Q: What does r²SCAN+rVV10 give for a single Sb adatom on bare InAs(110)?
A: The nearest-neighbour distance to As at the preferred adsorption site is 2.72 Å, the adsorption height at the most stable site, measured from the clean surface's topmost atom is 0.93 Å, the Bader charge q in the most favorable site is -0.04 e and the absolute Hirshfeld spin moment of the adatom at its most stable site is 0.63 μ_B.